{"formula": "non-crystalline InGaZnO4", "case": "O atom (neighbours In at 2.11 Å (which has 5 O), In at 2.12 Å (5 O), In at 2.13 Å (5 O); 2.77 Å from the defect) at an O vacancy holding one H (charge +1; as H on metal; the missing O was bonded to 1 In, 1 Ga and 1 Zn; nearest metals Ga at 2.0 Å, Zn at 2.0 Å, In at 2.5 Å, Zn at 3.2 Å and In at 3.4 Å)", "xc": "r2SCAN ΔSCF", "remark": "not checked against measurements; a learned potential made the glass; without the cell's charged background, about 0.2 eV higher per unit of positive charge", "ΔBE(O 1s) relative to the O mean in the defect-free film [eV]": 0.04}